When a Co3Ni5(012) slab (P2/m, No. 10) is calculated with r2SCAN (remark: on (012), next to Co and Ni), the r²SCAN co-adsorption energy of adjacent H2S fragments is -2.66 eV.
We ran r2SCAN on a Ta3B4(150) slab (Immm, No. 71) and found that its surface formation energy is 2.9 J/m2.
We ran r2SCAN+rVV10 on MgGa2GeN4 (I-42m, No. 121) and found that its volume is 12 Å³/atom.
When metanatrolite (Na2Al2Si3O10) (C2) is calculated with r2SCAN, the heat of formation is -2.9 eV atom⁻¹. When Na2Al2Si3O10 (phase not stated) is measured, the formation enthalpy is -1242 kcal/mol (298 K).